Calculations on ferroelectric LiNbO3 (R3c, no. 161) (gap: HSE06, wavelength: 1550, pitch: 697, height: 775) with r²SCAN with the gap of HSE06, with independent particles yield an optical constant n of the film at a wavelength of 1550 nm of 2.17 and an imaginary refractive index k of the film at 1550 nm of 0.00.